DFT results

compound & symmetry & case & functional & result \\
\hline
orthorhombic Sr2ZnPBi & Cmc2_1 & (110)-oriented surface, thickness t = 8.5 Å & HSE06 & computed minimum direct energy gap 0.869 eV \\
hexagonal Mg3PtAl3Ge2 & P-62m & (10-10)-oriented surface, thickness t = 17.5 Å & r²SCAN+SOC & surface energy σ 0.96 J/m^2 \\